{"compound": "α-alumina", "space_group": "R-3c", "system": "Hf_Al-Vac_Al, charge 0, spin 1, about C1 symmetry, nucleus: Al with 6 O at 1.83 to 1.96 Å, 1.88 Å from the atom with the most spin", "method": "PBEsol on HSE06 geometries", "²⁷Al nuclear quadrupole coupling constant (NQCC) [MHz]": -1.79, "local spin population from Voronoi analysis [electrons]": -0.003}
{"compound": "wurtzite AlN", "space_group": "P63mc", "system": "Ca on Al's site next to Hf on Al's site, charge -1, spin 1/2, about C1 symmetry, nucleus: Al with 4 N at 1.89 to 1.92 Å, 2.99 Å from the atom with the most spin", "method": "DD-PBE0 on HSE06 geometries", "²⁷Al nuclear quadrupole coupling constant (NQCC) [MHz]": -1.84, "local spin population from Voronoi analysis [electrons]": 0.111}